DFT results

crystal & symmetry & theory & result \\
\hline
HfIrSi & Pnma & r2SCAN & density of states at the Fermi level with spin-orbit coupling 0.57 per eV per atom; cohesive energy with SOC 6.85 eV/atom \\
tetragonal tantalum antimonide Ta$_{4}$Sb & I4/m, No. 87 & r2SCAN & density of states at the Fermi level with spin-orbit coupling 0.59 per eV per atom \\
tetragonal intermetallic Cu$_{2}$Au$_{3}$ & I4/mmm, No. 139 & r2SCAN & density of states at the Fermi level with spin-orbit coupling 0.29 per eV per atom \\
orthorhombic intermetallic TiNb$_{2}$Sn & Ama2, No. 40 & r2SCAN & density of states at the Fermi level with spin-orbit coupling 1.27 per eV per atom \\
tetragonal intermetallic TaBe$_{12}$ & I4/mmm, No. 139 & r2SCAN & density of states at the Fermi level with spin-orbit coupling 0.19 per eV per atom; cohesive energy with SOC 4.24 eV/atom \\
TiSbTe4 & C2/m & r²SCAN+rVV10 & density of states at the Fermi level with spin-orbit coupling 0.50 per eV per atom \\
La2Au3Ga2 & Cmcm & r2SCAN & density of states at the Fermi level with spin-orbit coupling 0.58 per eV per atom \\
orthorhombic intermetallic Cr$_{3}$Ir$_{5}$ & Cmmm, No. 65 & r2SCAN & density of states at the Fermi level with spin-orbit coupling 0.65 per eV per atom; cohesive energy with SOC 5.55 eV/atom \\
MnPt8Al2 & C2/m & r2SCAN & density of states at the Fermi level with spin-orbit coupling 0.63 per eV per atom; cohesive energy with SOC 5.29 eV/atom \\
monoclinic intermetallic La$_{8}$RhPt$_{2}$ & C2/m, No. 12 & r2SCAN & density of states at the Fermi level with spin-orbit coupling 0.94 per eV per atom; cohesive energy with SOC 4.85 eV/atom \\
tetragonal ordered Hf$_{0.5}$Ti$_{1.5}$Cu & P4mm, No. 99 & r2SCAN & density of states at the Fermi level with spin-orbit coupling 0.45 per eV per atom; cohesive energy with SOC 4.74 eV/atom \\
orthorhombic intermetallic Sc$_{6}$Co$_{2}$Sn & Immm, No. 71 & r2SCAN & density of states at the Fermi level with spin-orbit coupling 0.55 per eV per atom \\
cubic nickel iridium copper germanide NiIrCuGe & F$\bar{4}$3m, No. 216 & r2SCAN & density of states at the Fermi level with spin-orbit coupling 0.51 per eV per atom \\
ThCuSnH & P-3m1 & r2SCAN & density of states at the Fermi level with spin-orbit coupling 0.06 per eV per atom \\
rhombohedral Sc$_{2}$PTe & R$\bar{3}$m, No. 166 & r2SCAN & density of states at the Fermi level with spin-orbit coupling 0.45 per eV per atom \\
tetragonal intermetallic HfCu$_{2}$Ga$_{2}$ & P4/nmm, No. 129 & r2SCAN & density of states at the Fermi level with spin-orbit coupling 0.36 per eV per atom \\